CsAu2P(0 1 0) surface in Cmcm, 14.4 Å film
functional: HSE06
computed band gap: 1.67 eV

Fe6Co2N, (101) surface slab, about 8 Å thick (on the ordered crystal's own axes), with Ni for the outermost Co
functional: HSE06
computed band gap: 0.00 eV

CuBi3O6(1 1 0) surface in P2/m, 12.6 Å film
functional: HSEsol
computed band gap: 1.43 eV

SrCa2Te3(0 1 0) surface in Immm, 12.8 Å film
functional: HSE03
computed band gap: 2.38 eV

La2CoIr3 in R-3m
functional: HSE06
computed band gap: 0.00 eV

CuPS(0 1 0) surface in Pnma, 5.3 Å film
functional: HSE03
computed band gap: 1.94 eV

NbFeIrAl(1 1 0) surface in F-43m, 6.4 Å film
functional: PBEsol+DMFT
computed band gap: 0.00 eV

RbKZn2P2 in P-3m1
functional: HSE12
computed band gap: 1.78 eV

SrZrPdTe3(0 1 0) surface in P21/m, 6.2 Å film
functional: BEEF-vdW
computed band gap: 0.00 eV

Rb2LaOsO6 in Fm-3m
functional: SCAN+rVV10
computed band gap: 0.00 eV

BeP2(0 0 1) surface in P41212, 8.5 Å film
functional: HSEsol
computed band gap: 1.95 eV

ZrTiTeSe2S in P2/m
functional: rev-vdW-DF2
computed band gap: 0.00 eV

Rb2NiCl5 in I4mm
functional: HSE06
computed band gap: 1.72 eV

CrZrTaC3(0 1 0) surface in Imm2, 6.7 Å film
functional: WC
computed band gap: 0.00 eV

Sc6Zr2Ag(10-10) surface in P-62m, 7.3 Å film
functional: HSE06
computed band gap: 0.00 eV

MgCdS2 in Cm
functional: DSH
computed band gap: 3.78 eV